Computed values

| compound | symmetry | case | method | remark | result |
|---|---|---|---|---|---|
| wolfram | Im-3m, no. 229 | randomly distributed substitutional Ta on W sites, defect-to-lattice-site ratio 6.0:100, frozen ions, orientationally averaged | r2SCAN + Kubo-Greenwood on PBEsol geometries | the extrapolation to zero broadening is over 20% unsure; spin-orbit coupling, which is left out, would probably raise it | residual resistivity ρ_0 1.8 μΩ·cm; ratio of residual resistivity ρ_0 to defect content 0.30 μΩ cm per % of sites |
| TiSi2 | Fddd | randomly placed Ag atoms on Ti sites, 6.2 per 100 lattice sites, or 19% of the Ti sites, atoms at rest, averaged over directions | r2SCAN + Kubo-Greenwood on PBEsol geometries | - | residual resistivity ρ_0 176 μΩ·cm; ratio of residual resistivity ρ_0 to defect content 28 μΩ cm per % of sites |
| NiAl | Pm-3m | randomly placed Rh atoms on Ni sites, 2.8 per 100 lattice sites, or 6% of the Ni sites, atoms at rest, averaged over directions | r2SCAN + Kubo-Greenwood on PBEsol geometries | - | residual resistivity ρ_0 6.7 μΩ·cm; ratio of residual resistivity ρ_0 to defect content 2.4 μΩ cm per % of sites |
| amorphous Ru65Nb35 | - | melt-quenched, atoms at rest | LDA + Kubo-Greenwood on PBEsol geometries | the same calculation in r2SCAN missed its lab check on glasses; a learned potential made the glass | residual resistivity ρ_0 113 μΩ·cm |
| trinickel aluminide | Pm-3m, no. 221 | Al lattice sites left vacant at random, Mott two-current model, 2.9 in every 100 lattice sites, equivalent to 12% of Al sites, spins initialized ferromagnetically, lattice vibrations neglected, direction-averaged | r2SCAN + Kubo-Greenwood on PBEsol geometries | the extrapolation to zero broadening is over 20% unsure; spin mixing could raise it; spin-orbit coupling, which is left out, would probably raise it; any ferromagnetism of this host is weak, and may not be real; this functional tends to overestimate metals' moments | residual resistivity ρ_0 22.4 μΩ·cm; ratio of residual resistivity ρ_0 to defect content 7.8 μΩ cm per % of sites |
| copper dialuminide | I4/mcm, no. 140 | randomly distributed substitutional Rh on Cu sites, Cu-site fraction 36%, overall site fraction 11.9/100, no phonons, direction-averaged | PBEsol + Kubo-Greenwood | - | residual resistivity ρ_0 22.4 μΩ·cm; ratio of residual resistivity ρ_0 to defect content 1.9 μΩ cm per % of sites |
| amorphous W48B12N40 | - | melt-quenched, atoms at rest | LDA + Kubo-Greenwood on PBEsol geometries | the same calculation in r2SCAN missed its lab check on glasses; some light atoms bonded to each other; not fully relaxed; a learned potential made the glass | residual resistivity ρ_0 254 μΩ·cm |